First-principles data

RbAg2SbS4 (I-42m) | r2SCAN+rVV10 | nearest-neighbour bond length d(Sb–S): 2.35 Å | nearest-neighbour bond length d(Ag–S): 2.61 Å | nearest-neighbour bond length d(Rb–S): 3.25 Å
Ca2RuCu3Ga4 (P-4m2) | r2SCAN meta-GGA | nearest-neighbour bond length d(Cu–Ga): 2.46 Å | nearest-neighbour bond length d(Ru–Ga): 2.46 Å | nearest-neighbour bond length d(Ca–Cu): 3.10 Å
Ca2NiAuN (P4/mmm) | r2SCAN meta-GGA | nearest-neighbour bond length d(Ni–N): 1.80 Å | nearest-neighbour bond length d(Ca–N): 2.49 Å | nearest-neighbour bond length d(Ca–Au): 3.07 Å
CsInSnBr4 (I4mm) | r2SCAN+rVV10 | nearest-neighbour bond length d(Sn–Br): 2.74 Å | nearest-neighbour bond length d(In–Br): 2.88 Å | nearest-neighbour bond length d(Cs–Br): 3.45 Å
Ac2ZnCrO6 (P4/mmm) | r2SCAN+U | nearest-neighbour bond length d(Cr–O): 1.87 Å | nearest-neighbour bond length d(Zn–O): 1.98 Å | nearest-neighbour bond length d(Ac–O): 2.80 Å
Y2AlSnC (P4/mmm) | r2SCAN meta-GGA | nearest-neighbour bond length d(Al–C): 2.02 Å | nearest-neighbour bond length d(Y–C): 2.51 Å | nearest-neighbour bond length d(Y–Sn): 3.22 Å
Sc3AgN (Imma) | r2SCAN meta-GGA | nearest-neighbour bond length d(Sc–N): 2.22 Å | nearest-neighbour bond length d(Sc–Ag): 2.74 Å
Rb3UNp2Se6 (C2/m) | r2SCAN+rVV10 | nearest-neighbour bond length d(Np–Se): 2.96 Å | nearest-neighbour bond length d(U–Se): 2.96 Å | nearest-neighbour bond length d(Rb–Se): 3.43 Å
C2H7K2NO13V2 (P-1) | r2SCAN+U+rVV10 | nearest-neighbour bond length d(O–H): 0.97 Å | nearest-neighbour bond length d(N–H): 1.03 Å | nearest-neighbour bond length d(C–H): 1.09 Å | nearest-neighbour bond length d(C–O): 1.25 Å | closest O–O contact distance: 1.44 Å | nearest-neighbour bond length d(V–O): 1.61 Å
C6H4AgNO2 (P21/c) | r2SCAN+rVV10 | nearest-neighbour bond length d(C–H): 1.08 Å | nearest-neighbour bond length d(C–O): 1.24 Å | nearest-neighbour bond length d(C–N): 1.34 Å | closest C–C contact distance: 1.38 Å | nearest-neighbour bond length d(Ag–N): 2.13 Å
C14H12BrN5O2 (P-1) | r2SCAN+rVV10 | nearest-neighbour bond length d(H–N): 1.03 Å | nearest-neighbour bond length d(C–H): 1.08 Å | nearest-neighbour bond length d(C–N): 1.16 Å | nearest-neighbour bond length d(C–O): 1.23 Å | closest C–C contact distance: 1.38 Å | nearest-neighbour bond length d(H–Br): 2.35 Å
Cs3NbF8 (P63mc) | r2SCAN meta-GGA | nearest-neighbour bond length d(Nb–F): 1.96 Å | nearest-neighbour bond length d(Cs–F): 2.99 Å